Simulation summary

RuIr2Co [Cm]
functional: optB88-vdW
electronic density of states near the Fermi level (within about 0.2 eV): 1.256 states/eV per atom
mean magnitude of the group velocity on the Fermi surface: 3.339 10⁵ m/s
spin polarization P close to the Fermi level: 10.58 %
largest atomic spin magnetic moment: 0.989 Bohr magnetons

rhombohedral Pt₃Cu₄ [No. 146]
functional: SOGGA
electronic density of states near the Fermi level (within about 0.4 eV): 0.723 states/eV per atom

W3SeS4Te [Cm]
functional: HSE06+D3
excess enthalpy over a mechanical mixture of Cm W₃S₅Te and Cm W₃Se₅Te: -3.983 meV/atom

hexagonal Pd₂Sn [No. 189], (10-10)-oriented surface, 6.4 Å thick
functional: r2SCAN+SOC
electronic density of states near the Fermi level (within about 0.2 eV): 0.275 states/eV per atom

hexagonal SrPtZn [No. 194], (11-20)-oriented surface, 6.5 Å thick
functional: PBEsol
WF: 3.40 eV

CaIrNiP2 [I-4m2], (100) surface, 5.9 Å film
functional: HSE06
remark: doubtful: it includes the strain energy of another functional's geometry
surface energy per unit area: 0.99 J m-2

tetragonal perovskite KNbO₃
functional: HSE06
calculated largest gap near EF: 2.902 eV
calculated ε(lowest unoccupied) − ε(highest occupied): 2.902 eV

triclinic In₄Ga₃PAs₆ [No. 1], neutral vacancy on the indium sublattice (site 1 of 4), vs. pure elements, 28 atoms/cell
functional: WC
remark: doubtful: it includes the strain energy of another functional's geometry
energy of formation: 3.47 eV

cotunnite-type CaF₂, neutral nitrogen interstitial, supercell size: 48 atoms, chemical potential limit: Ca-rich
functional: HSE06
energy of formation: 6.75 eV

triclinic US₂O₉ [No. 2], neutral copper interstitial, 24-atom supercell
functional: PBEsol
total spin moment per cell: 1 Bohr magnetons
largest atomic spin magnetic moment: 0.357 Bohr magnetons

tetragonal NiAl₅ [No. 123], (1 1 0)-oriented surface, 3.9 Å thick
functional: HISS
remark: doubtful: it includes the strain energy of another functional's geometry
surface energy per unit area: 1.36 J m-2

hexagonal Co₄NiPd₃ [No. 187]
functional: EAM (force field)
B0: 167 GPa

MgIn2Ga2 [P4/mbm], (100) surface, 7.2 Å film
functional: r2SCAN
remark: doubtful
electronic density of states near the Fermi level (within about 0.2 eV): 0.346 states/eV per atom

Hf2TiMoN2 [Amm2], (010) surface, 7.5 Å film
functional: r2SCAN
calculated bandgap energy: 0.00 eV

BaCu4P2 [C2/m], (110) surface, 3.8 Å film
functional: LDA
electronic density of states near the Fermi level (within about 0.2 eV): 0.242 states/eV per atom

tetragonal Hf₄VN₄ [No. 87]
functional: BEEF-vdW
electronic density of states near the Fermi level (within about 0.2 eV): 0.382 states/eV per atom